With r2SCAN+rVV10, we obtain for orthorhombic Zn2PoO3Br2 [Pccn, No. 56] a density of 5.76 g/cm³, an energy above competing phases of 9 meV/atom and a cohesive energy of 3.39 eV/atom.
With r2SCAN+rVV10, we obtain for monoclinic BeIn2I4 [P21, No. 4] a formation energy of -0.6 eV per atom.
With DFT-PBEsol, we obtain for hexagonal LaCd2 [P6/mmm, No. 191] a net magnetic moment of 0.0 μB per atom.
Calculations on orthorhombic K2PdSe2 [Immm, No. 71] with DFT-r2SCAN yield a formation energy of -1.1 eV per atom.